DFT results

| crystal | space group | case | method | remark | result |
|---|---|---|---|---|---|
| alpha-Al2O3 | - | Bi on Al's site, charge +1, spin 1/2, about C3 symmetry, nucleus: O with 3 Al at 1.84 to 1.98 Å and 1 Bi at 2.08 Å, 2.08 Å from the atom with the most spin, mean of 3 alike | hybrid DFT (HSE06) | - | ¹⁷O principal hyperfine coupling constant (smallest in magnitude) -40.1 MHz; oxygen-17 hyperfine interaction tensor eigenvalue with the middle absolute value -40.2 MHz; ¹⁷O HFC principal value Aii (greatest in magnitude) -136 MHz; core spin-polarisation contribution to A_iso(¹⁷O) 26.2 MHz |
| monoclinic HfO2 | P21/c | vacancy of Hf next to interstitial H, net spin 0 μB at charge +1 and 1 μB at charge 0, in a metastable form at charge 0 | HSE06 + one-dimensional multiphonon theory | a lower electronic state was found; the carrier changes its orbital on the way; one vibration describes it poorly; the host also self-traps holes; near or past the s-wave limit, so it only shows fast capture; such values missed their lab check badly, and real capture can be far faster | σp(T = 450 K) for direct multiphonon capture of a hole at a defect of charge 0 5.5e-15 cm² |
| dissociation of adsorbed HCl into Cl and H on the mixed Al/Rh-terminated (110) surface of RhAl at an O precoverage of 8.9 per nm² | - | supercell area of 1.01 nm² | RPBE//rev-vdW-DF2 | the saddle has no imaginary mode on a rigid slab; the surface itself rearranges; may include a further rebuilding of the surface; the clean surface's value is doubtful | change in transition-state energy from the clean surface, with both energies relative to the gas -0.09 eV |
| a shorted capacitor of wurtzite Al0.67Sc0.33N (0001) between Ti-ended TiN(111) electrodes | - | 8 cation planes thick, ordered alloy with zigzag chains of the rarer cation, rock-salt TiN strained to fit the film, single domain, with Ga in place of all the outermost cations at its top interface, polarized toward the top interface | LDA on r²SCAN+rVV10 geometries | the same calculation in HSE06 missed its lab check; the electrode is strained by up to 5.6%; an interface reacted | electron injection barrier at the electrode from which the polarization points away 0.33 eV; EC − EF at the interface that the polarisation points towards 0.37 eV; Φp (P pointing away from the interface) 2.36 eV; hole barrier height for polarization directed toward the interface 2.32 eV |
| non-crystalline In–Ga–Zn oxide with [In]:[Ga]:[Zn] = 1:1:4 | - | O atom (bonded to 2 In and 2 Zn; 2.97 Å from the defect) at an O vacancy holding two H (charge +2; as one H on metal and a hydroxyl; the missing O was bonded to 1 In, 1 Ga and 2 Zn; nearest metals Ga at 1.9 Å, Zn at 2.0 Å, In at 2.6 Å, Ga at 3.3 Å and Zn at 3.5 Å) | HSE06 on r²SCAN geometries | such values missed their lab check; a learned potential made the glass; the structure isn't a minimum in HSE06 | ¹⁷O quadrupolar coupling constant C_Q 2.04 MHz |
| a single Fe adatom on Rh(111) | - | - | DFT (PBEsol) | the same calculation in r2SCAN+rVV10 missed its lab check on barriers | lowest hopping diffusion barrier 0.207 eV |
| Si/Ti-terminated C54-TiSi2(131) surface with one top-plane Ti atom replaced by Ag | - | axis convention a < b < c | BEEF-vdW on rescaled rev-vdW-DF2 geometries | the same calculation in rev-vdW-DF2 missed its lab check on pure metals | substitutional formation energy E_form (Ag supplied by solid silver, Ti removed to solid titanium) 1.14 eV; segregation energy E_seg with respect to the same type of site at a depth of 4.6 Å (negative if this site is favoured) -2.07 eV |
| a single Au adatom on Al(111) under 3% of biaxial compression | - | - | transition-state theory on r²SCAN+rVV10 | not checked against measurements; the prefactor is assumed, and may be tenfold off | surface exchange rate per path for the adatom at 25 °C 250 s⁻¹; surface exchange rate per path for the adatom at 100 °C 23000 s⁻¹; surface exchange rate per path for the adatom at 250 °C 3.8e+06 s⁻¹; surface exchange rate per path for the adatom at 400 °C 6.5e+07 s⁻¹ |